Calculated properties

Within PBE0-D3(BJ)//ωB97X-D3(BJ), the gas-phase abstraction Rh(MeCp)(chd) + NH2 → Rh(cyclo[CH2CHCHCHCHCH])(MeCp) + NH3 (chd: 1,3-cyclohexadiene) (remark: the same calculation in ωB97M-V missed its lab check on activation energies) is found to have an activation enthalpy ΔH‡ at 298 K for the doublet pathway from isolated reactants of -7.3 kJ mol⁻¹. The complex formed by a substitutional vanadium impurity at the Si site and a substitutional Mg impurity at the Si site in 4H-silicon carbide (4H phase, net charge +1, total spin 1, silicon h site and silicon k site, approximate point group Cs) was studied in r2SCAN on HSE06 geometries, where its total spin-up minus spin-down population of the C atoms equals 1.86 electrons, its total spin-up minus spin-down population of the Mg atoms equals 0.09 electrons, its total spin-up minus spin-down population of the Si atoms equals 0.06 electrons and its total spin-up minus spin-down population of the V atoms equals -0.01 electrons. Within HSE, the complex formed by a substitutional C impurity at the N site and a substitutional Be impurity at the B site (CN–BeB) in hexagonal boron nitride (at the measured lattice, charge 0, spin 1, about C2v symmetry, nucleus: B with 3 N at 1.42 to 1.47 Å, 4.02 Å from the atom with the most spin, mean of 2 alike) (remark: the ground state is unsure; in a test radical the isotropic part was over 25% off the all-electron value) is found to have a ¹¹B isotropic HFCC of 3.62 MHz and an A_dip(¹¹B) (A∥ = A_iso + 2A_dip) of 0.93 MHz. A substitutional Ag impurity at the Si site (AgSi) in zinc-blende Si₀.₅Ge₀.₅ (an ordered alloy, charge 0, spin 1/2, about Cs symmetry, nucleus: Si with 4 Ge at 2.38 to 2.40 Å, 4.67 Å from the atom with the most spin, mean of 2 alike) was studied in r2SCAN on HSE06 geometries (remark: not the lowest state that a search found; not HSE06's ground state; may be spin-contaminated; sensitive to the k-mesh), where its integrated spin magnetization in the atom's Voronoi volume equals 0.033 electrons. Within r2SCAN+rVV10//rev-vdW-DF2, the dissociation of adsorbed H₂ into 2 H adatoms on Ir(111) with PF₃ preadsorbed at 2.9 nm⁻² (A = 1.03 nm²) (remark: not checked against measurements) is found to have a reaction energy for separately adsorbed reactants and products of -1.06 eV. An ordered monolayer of the carboxylic acid C12H24O3 (R-COOH → RCOO* + ½ H2, R = 11-hydroxyundecyl) on bare Rh(111) surface (surface density 4.02 molecules per nm², 1 in each cell) was studied in rev-vdW-DF2 (remark: this kind of calculation missed its lab check), where its d_SAM (top uncoated-surface atom to top adsorbate atom, excl. H) equals 13.4 Å. Within HSE, a substitutional Li impurity at the Al site (LiAl) in wurtzite aluminum nitride (charge +1, spin 3/2, about C3v symmetry, nucleus: N with 3 Al at 1.89 to 1.92 Å and 1 Li at 2.09 Å, with the most spin, mean of 3 alike) is found to have an isotropic hyperfine parameter A_iso of ¹⁴N of 6.19 MHz, a dipolar hyperfine coupling T of ¹⁴N (A∥ = A_iso + 2T) of 11.2 MHz, an e²Qq/h (¹⁴N) of 5.42 MHz, an asymmetry parameter of the electric-field-gradient (EFG) tensor of 0.01, an integrated spin magnetization in the atom's Voronoi volume of 0.721 electrons and a spin-up minus spin-down s occupation in the atom's PAW sphere of 0.016 electrons. An O atom (bonded to 1 In and 2 Ga at 1.88 to 2.08 Å) in amorphous indium gallium oxide with an atomic In:Ga ratio of 1:5 (pristine, quenched model 4) was studied in r2SCAN with semicore states (remark: such values missed their lab check; a learned potential made the glass), where its ¹⁷O quadrupole coupling C_Q (eQV_zz/h) equals 4.05 MHz.